amorphous Zr53La47 oxide / r2SCAN+rVV10 (remark: a learned potential made the glass) / average Born dynamical charge of lanthanum 4.20 e / average Born dynamical charge of oxygen -2.61 e / average Born dynamical charge of zirconium 4.96 e
amorphous Si0.81Ba0.19O0.3N1.01 / r2SCAN+rVV10 (remark: a learned potential made the glass) / average Born dynamical charge of barium 2.73 e / average Born dynamical charge of nitrogen -2.39 e / average Born dynamical charge of oxygen -2.05 e / average Born dynamical charge of silicon 3.07 e